Simulation summary

| Crystal | Symmetry | System | Method | Remark | Electron band mass [m_0] |
|---|---|---|---|---|---|
| orthorhombic Ag3AsSe4 | Pmn21, #31 | - | HLE17 | - | 0.17 |
| AlGa5N5P | P1 | - | DFT (r2SCAN) | - | 0.18 |
| rhombohedral HfMgO3 | R-3, #148 | - | r2SCAN+D3(BJ) | - | 2.14 |
| BaGe7As10P2 | P-1 | - | DFT (r2SCAN) | doubtful | 0.48 |
| triclinic AuLa3S6 | P-1, #2 | - | DFT (PBEsol) | - | 1.45 |
| cubic C7Sn | P-43m, #215 | - | DFT-LDA | - | 0.48 |
| monoclinic ClRhTe | C2/m, #12 | two-dimensional (2D) nanosheet, 2-layer slab | r2SCAN+rVV10 | - | 0.44 |
| RbNa4I5 | C2/m | - | DFT (r2SCAN) | - | 0.30 |
| triclinic AsF10Ge2Sb | P1, #1 | - | r2SCAN+rVV10 | doubtful | 1.17 |
| triclinic CaGa2P4Sr2 | P1, #1 | - | r2SCAN+D3(BJ) | - | 0.42 |
| orthorhombic Ag2Se3Si | Cmc21, #36 | - | DFT (PBEsol) | - | 0.09 |
| LiBi3O4At2 | Amm2 | - | DFT (PBEsol) | - | 0.34 |